{"formula": "Ag2AsO6Ta", "sg": "No. 148", "xc": "MACE-MPA-0 (machine-learned potential)", "G_VRH [GPa]": 80.05, "VRH Young's modulus [GPa]": 209.3, "Poisson's ratio (Hill)": 0.307, "polycrystalline longitudinal sound velocity [km/s]": 5.938, "vt (polycrystal) [km/s]": 3.132, "Debye temperature (elastic) [K]": 461.2}
{"formula": "ordered Sc0.5Al0.5N", "sg": "No. 123", "case": "+2.4% biaxial strain parallel to (100)", "xc": "revPBE", "calculated smallest direct gap [eV]": 0.745}
{"formula": "NbSiC2", "sg": "P63mc", "xc": "PET-OMat-S (machine-learned potential)", "atomic volume [A^3/atom]": 12.5}
{"formula": "BiO6Pb2Sc", "sg": "No. 225", "xc": "HSEsol", "calculated smallest direct gap [eV]": 3.503}
{"formula": "GaLiTe2", "sg": "No. 166", "case": "in the unit cell of InGaTe2", "xc": "GGA-PBEsol", "electronic DOS in a window of about ±0.2 eV centered on the Fermi energy [states/eV per atom]": 0.456, "average Fermi velocity [10⁵ m/s]": 3.811}
{"formula": "Nb3ZrO8", "sg": "Cmmm", "case": "+1.2% biaxial strain in the (010) plane", "xc": "SevenNet-l3i5 (machine-learned potential)", "E_strain [meV/atom]": 4.483, "avg. in-plane stress (+ = tension) [GPa]": 5.573}
{"formula": "Co4Pd", "sg": "Cmcm", "xc": "SevenNet-l3i5 (machine-learned potential)", "E_f [eV per atom]": 0.01}
{"formula": "ordered Mo0.75W0.25S2", "sg": "No. 44", "xc": "PBE0", "calculated electronic band gap [eV]": 2.13}
{"formula": "SiV", "sg": "No. 65", "xc": "GGA-PBEsol", "E_f [eV per atom]": -0.40}
{"formula": "PdPtTe4", "sg": "No. 12", "case": "-0.8% biaxial strain parallel to (001)", "xc": "optB88-vdW", "electronic DOS in a window of about ±0.2 eV centered on the Fermi energy [states/eV per atom]": 0.447}
{"formula": "InBi", "sg": "F-43m", "xc": "GGA-PBEsol", "remark": "doubtful", "electronic DOS in a window of about ±0.2 eV centered on the Fermi energy [states/eV per atom]": 0.099, "energy difference ΔE with respect to the P4/nmm phase [meV/atom]": 65.67}
{"formula": "ordered BaHf0.25Zr0.25Ti0.5O3", "sg": "No. 38", "case": "-2% biaxial strain parallel to (100)", "xc": "GGA-PBE", "remark": "doubtful: the result may have an error that comes from the set-up or the analysis", "conduction-band effective mass [m_e]": 1.07}